Cu21Si2Ge (Immm, No. 71) by WC (remark: doubtful: it includes the strain energy of another functional's geometry) => formation energy referenced to the Fm-3m phases of Cu7Si and Cu7Ge -0.386 meV/atom